Calculated properties

With HSE, we obtain for CeCoGe3 (space group I4mm) (+1% uniaxial strain along [100], other dimensions held) a density of states within about 0.2 eV of the Fermi level of 0.410 states/eV per atom, an energy relative to the unstrained cell of 0.800 meV/atom and a uniaxial stress, positive in tension of 1.724 GPa.
With GGA-PBEsol, we obtain for Ga1 In6 P7 (space group R3m, #160) a volume of 24.6 Å³/atom.
With PET-MAD-S 1.6 (machine-learned potential), we obtain for As2 Be2 Ge1 P2 Sn1 (space group C2, #5) a transverse speed of sound in a polycrystal of 3.367 km/s and an elastic Debye temperature of 409.4 K.
With r²SCAN, we obtain for K2AlGaTe4 (space group I-42m) a computed band gap of 1.48 eV.